{"compound": "amorphous InGaZnO₄ quenched at 3 K/ps", "system": "O atom (bonded to 1 In, 2 Ga and 1 Zn; 3.50 Å from the defect) at interstitial H (charge -1; as a hydroxyl; nearest metals Ga at 2.3 Å, Zn at 2.5 Å, Zn at 2.6 Å, In at 3.0 Å and Zn at 3.1 Å)", "method": "LAK on r²SCAN geometries", "remark": "such values missed their lab check; a learned potential made the glass; it may ionize in a larger cell; metals trap two of the electrons, and in HSE06 such forms are almost never as stable as charge +1; the sign means little, as η is near 1", "C_Q (e²qQ/h) of ¹⁷O [MHz]": -3.64}
{"compound": "Mo", "space_group": "Im3̄m", "system": "(3 3 2̄)-oriented surface, vicinal to (110), no surface reconstruction", "method": "DFT (PBEsol)", "remark": "not checked against measurements", "WF [eV]": 4.06}